Simulation summary

Al2AuPt (space group Fm-3m) was studied in EAM (force field), where its elastic constant C11 equals 67.38 GPa, its elastic constant C12 equals 108.7 GPa and its elastic constant C44 equals 41.58 GPa. InLa7 (space group Fm-3m) was studied in LAK, where its density of states within about 0.2 eV of the Fermi level equals 1.353 states/eV per atom. Within DFT-LDA, NiAs-type TiAs (space group P63/mmc) (at 8 GPa) is found to have a volume of 15.8 Å³ per atom. Al3Cu2Ta (space group P4mm) was studied in HSE06 hybrid DFT, where its calculated band gap equals 0.00 eV. ZrHfCTe (space group P-6m2) was studied in PET-OMAD-S (machine-learned potential), where its volume equals 17.4 Å³ per atom. Al3Ru2 (space group I4/mmm) (shear strain of +1.12% between the [100] and [001] directions) was studied in HSE06 hybrid DFT, where its lowest optical phonon at the zone centre (negative if imaginary) equals 149.1 cm⁻¹. GaYCO (space group P63mc) was studied in WC, where its formation energy equals -1.40 eV per atom. Within PET-OMat-S (machine-learned potential), AlCo2Ta (space group P4/mmm) is found to have a formation energy of -0.39 eV per atom.